First-principles data

Within HSE06 on r2SCAN geometries, a Zn atom (neighbours O at 1.93, 1.99, 2.02 and 2.14 Å; nearest metal Zn at 2.71 Å; 3.87 Å from the defect) at an O vacancy holding one H (charge 0; as H on metal; the missing O was bonded to 2 In and 1 Ga; nearest metals Ga at 1.7 Å, In at 2.6 Å, Ga at 2.9 Å, Zn at 3.2 Å and Ga at 3.5 Å) in a-InGaZnO4 at a low density of 5.53 g/cm³ (remark: a learned potential made the glass; it may ionize in a larger cell; this form is never the stable one in HSE06) is found to have a s-orbital spin population in the atom's PAW sphere of 0.006 electrons, a p-electron spin moment of the atom within its PAW sphere of 0.002 electrons and a d spin density integrated over the atom's PAW sphere of 0.003 electrons.